Computed values

| Compound | Space group | Theory | Result |
|---|---|---|---|
| orthorhombic RhY<sub>3</sub> | Pnma | r2SCAN | average QTAIM charge of Y 0.97 e; average QTAIM charge of Rh -2.90 e |
| orthorhombic Ba<sub>2</sub>PbSi<sub>2</sub>O<sub>10</sub>S | Pnma | r2SCAN | average QTAIM charge of Ba 1.70 e; average QTAIM charge of Pb 1.38 e; average QTAIM charge of Si 3.33 e; average QTAIM charge of S 4.06 e; average QTAIM charge of O -1.55 e |
| orthorhombic Pb<sub>3</sub>Pt<sub>2</sub>RhLaCa<sub>2</sub> | Amm2 | r2SCAN | average QTAIM charge of Ca 1.40 e; average QTAIM charge of La 1.52 e; average QTAIM charge of Rh -0.86 e; average QTAIM charge of Pt -1.46 e; average QTAIM charge of Pb -0.18 e |
| hexagonal BiAuCa | P6<sub>3</sub>mc | r²SCAN+rVV10 | average QTAIM charge of Ca 1.41 e; average QTAIM charge of Au -0.98 e; average QTAIM charge of Bi -0.43 e |
| tetragonal Zr<sub>2</sub>O | P4<sub>2</sub>/mnm | r2SCAN | average QTAIM charge of Zr 0.75 e; average QTAIM charge of O -1.50 e |
| tetragonal In<sub>6</sub>Ag<sub>4</sub>Ca | I-42m | r2SCAN | average QTAIM charge of Ca 1.40 e; average QTAIM charge of Ag -0.53 e; average QTAIM charge of In 0.12 e |
| trigonal AgAsSe<sub>2</sub> | P3m1 | r²SCAN+rVV10 | average QTAIM charge of Ag 0.35 e; average QTAIM charge of As 0.51 e; average QTAIM charge of Se -0.43 e |
| monoclinic Ce<sub>2</sub>CaCs<sub>2</sub>Se<sub>6</sub> | C2/m | r²SCAN+rVV10 | average QTAIM charge of Cs 0.80 e; average QTAIM charge of Ca 1.50 e; average QTAIM charge of Ce 1.86 e; average QTAIM charge of Se -1.14 e |
| tetragonal InAuPt<sub>2</sub> | P4/mmm | r2SCAN | average QTAIM charge of Pt -0.44 e; average QTAIM charge of Au -0.22 e; average QTAIM charge of In 1.10 e |
| Y2AlGe3 | Pnma | r2SCAN | average QTAIM charge of Y 1.62 e; average QTAIM charge of Al 1.51 e; average QTAIM charge of Ge -1.58 e |
| hexagonal MnZr<sub>3</sub>Hf<sub>3</sub>Te<sub>2</sub> | P-62m | r2SCAN | average QTAIM charge of Hf 0.77 e; average QTAIM charge of Zr 1.00 e; average QTAIM charge of Mn -1.88 e; average QTAIM charge of Te -1.71 e |
| trigonal Ru<sub>2</sub>KCs<sub>3</sub>O<sub>8</sub> | P-3m1 | r2SCAN | average QTAIM charge of Cs 0.88 e; average QTAIM charge of K 0.88 e; average QTAIM charge of Ru 2.06 e; average QTAIM charge of O -0.96 e |
| cubic AuCo<sub>2</sub>S<sub>4</sub> | Fd-3m | r2SCAN | average QTAIM charge of Co 0.78 e; average QTAIM charge of Au 0.26 e; average QTAIM charge of S -0.45 e |
| rhombohedral PtCa<sub>4</sub>O<sub>6</sub> | R-3c | r2SCAN | average QTAIM charge of Ca 1.57 e; average QTAIM charge of Pt 1.42 e; average QTAIM charge of O -1.28 e |
| monoclinic Fe<sub>3</sub>Na<sub>5</sub>F<sub>14</sub> | P2<sub>1</sub>/c | r²SCAN+U | average QTAIM charge of Na 0.92 e; average QTAIM charge of Fe 2.14 e; average QTAIM charge of F -0.79 e |
| tetragonal ZnRhW | P4/nmm | r2SCAN | average QTAIM charge of W 0.43 e; average QTAIM charge of Rh -0.64 e; average QTAIM charge of Zn 0.21 e |
| hexagonal niobium disulfide | P6<sub>3</sub>mc | r²SCAN+rVV10 | average QTAIM charge of Nb 1.73 e; average QTAIM charge of S -0.87 e |
| orthorhombic Al<sub>6</sub>ZnAg<sub>5</sub> | Cmmm | r2SCAN | average QTAIM charge of Ag -0.71 e; average QTAIM charge of Zn -0.23 e; average QTAIM charge of Al 0.63 e |
| RhGa2Al6 | P-62m | r2SCAN | average QTAIM charge of Rh -4.31 e; average QTAIM charge of Ga -1.87 e; average QTAIM charge of Al 1.34 e |
| Y3MgSc3S8 | R-3m | r2SCAN | average QTAIM charge of Y 1.84 e; average QTAIM charge of Mg 1.71 e; average QTAIM charge of Sc 1.72 e; average QTAIM charge of S -1.55 e |
| tetragonal CuIr<sub>4</sub>La<sub>2</sub>Ge<sub>3</sub> | P-4m2 | r2SCAN | average QTAIM charge of La 1.65 e; average QTAIM charge of Ir -1.05 e; average QTAIM charge of Cu 0.10 e; average QTAIM charge of Ge 0.26 e |
| tetragonal UCs<sub>4</sub>O<sub>5</sub> | I4/m | r2SCAN | average QTAIM charge of Cs 0.82 e; average QTAIM charge of U 2.90 e; average QTAIM charge of O -1.23 e |
| monoclinic C<sub>23</sub>H<sub>13</sub>NO<sub>2</sub> | P2<sub>1</sub>/m | r²SCAN+rVV10 | average QTAIM charge of C 0.12 e; average QTAIM charge of H 0.07 e; average QTAIM charge of O -1.14 e; average QTAIM charge of N -1.29 e |
| Zr4AuGaN2 | P-6m2 | r2SCAN | average QTAIM charge of Zr 1.64 e; average QTAIM charge of Au -1.49 e; average QTAIM charge of Ga -1.14 e; average QTAIM charge of N -1.97 e |
| tetragonal RuZr<sub>5</sub>Sb<sub>2</sub> | I4/mcm | r2SCAN | average QTAIM charge of Zr 1.13 e; average QTAIM charge of Ru -2.15 e; average QTAIM charge of Sb -1.74 e |
| monoclinic Ru<sub>2</sub>Mn | C2/m | r2SCAN | average QTAIM charge of Mn 0.61 e; average QTAIM charge of Ru -0.30 e |
| Y3RhSe2 | Immm | r2SCAN | average QTAIM charge of Y 1.73 e; average QTAIM charge of Rh -2.22 e; average QTAIM charge of Se -1.49 e |
| tetragonal AlPd<sub>6</sub>Sc | P4/mmm | r2SCAN | average QTAIM charge of Sc 1.66 e; average QTAIM charge of Pd -0.56 e; average QTAIM charge of Al 1.69 e |
| Ti2MnNiPd2Al2 | No. 115 | r2SCAN | average QTAIM charge of Ti 1.42 e; average QTAIM charge of Mn -0.86 e; average QTAIM charge of Ni -1.12 e; average QTAIM charge of Pd -1.96 e; average QTAIM charge of Al 1.53 e |
| C9H14N2O4Pt | P-1 | r²SCAN+rVV10 | average QTAIM charge of N -1.03 e; average QTAIM charge of H 0.11 e; average QTAIM charge of Pt 0.78 e; average QTAIM charge of C 0.51 e; average QTAIM charge of O -1.20 e |
| trigonal CrTi<sub>3</sub>C<sub>2</sub>As<sub>2</sub> | P3m1 | r2SCAN | average QTAIM charge of Ti 1.61 e; average QTAIM charge of Cr 1.15 e; average QTAIM charge of C -1.89 e; average QTAIM charge of As -1.09 e |
| Ti2AlSb3 | P-4m2 | r2SCAN | average QTAIM charge of Ti 1.22 e; average QTAIM charge of Al 0.82 e; average QTAIM charge of Sb -1.08 e |